{"formula": "HfTiSnS6", "sg": "R3", "xc": "r2SCAN+D3(BJ)", "elastic modulus C13 [GPa]": 9.83, "elastic modulus C33 [GPa]": 34.28, "elastic modulus C44 [GPa]": 9.36, "Voigt-Reuss-Hill Poisson ratio ν_VRH": 0.245}
{"formula": "ZnAlPS", "sg": "R3m, rhombohedral", "xc": "DFT-PBEsol", "elastic modulus C13 [GPa]": 45.59, "elastic modulus C33 [GPa]": 156.2, "elastic modulus C44 [GPa]": 35.97, "Voigt-Reuss-Hill Poisson ratio ν_VRH": 0.286, "longitudinal acoustic velocity (polycrystalline average) [km s⁻¹]": 6.456, "polycrystalline transverse sound velocity [km s⁻¹]": 3.532}
{"formula": "ScHfTaO₆", "sg": "P4₂nm, tetragonal", "xc": "DFT-PBEsol", "elastic modulus C13 [GPa]": 144.2, "elastic modulus C33 [GPa]": 455.3, "elastic modulus C44 [GPa]": 96.47, "Voigt-Reuss-Hill Poisson ratio ν_VRH": 0.298, "longitudinal acoustic velocity (polycrystalline average) [km s⁻¹]": 6.708, "polycrystalline transverse sound velocity [km s⁻¹]": 3.600}
{"formula": "MnFe₂Co₉", "sg": "P4/mmm, tetragonal", "xc": "DFT-PBEsol", "elastic modulus C13 [GPa]": 184.2, "elastic modulus C33 [GPa]": 315.0, "elastic modulus C44 [GPa]": 153.2, "largest atomic spin magnetic moment [μB]": 2.374, "Voigt-Reuss-Hill Poisson ratio ν_VRH": 0.294}